aqueous [Pb(CH2N5)2(H2O)3], roughly square pyramidal, singlet, ligand bound by 2 ring N; ligand, in any protonation state: 5-aminotetrazolate; B3LYP-D4/C-PCM with no outer waters; shortest bond length from Pb to the ligand's ring N: 2.456 Å; longest bond length from Pb to the ligand's ring N: 2.538 Å; shortest bond distance between lead and an aqua ligand: 2.611 Å; longest Pb–OH2 bond length: 2.868 Å